F-covered amorphous Al2O3 (7.2 F atoms/nm²), reaction Al(PMe3)* + PMe3(g) → Al(PMe3)2* at a top Al atom (originally bonded to 2 O and 2 F), 1.11 nm² cell
functional: HSE06-D3(BJ)//r2SCAN+rVV10
remark: not checked against measurements; a state may be metastable; crowded by its periodic images; one patch of a glass that a learned potential made; the surface is metastable, as it has a lower form
reaction energy ΔE for taking up the ligand: -0.24 eV

amorphous HfO2 with 6.7 F per nm², reaction HfCl2* + F* + HCl(g) → HfCl3* + HF(g) at a top Hf atom (originally bonded to 5 F and 1 O), 1.19 nm² cell
functional: RPBE//r2SCAN+rVV10
remark: not checked against measurements; a state may be metastable; one patch of a glass that a learned potential made; the surface is metastable, as it has a lower form
reaction energy ΔE for taking up the ligand: 0.37 eV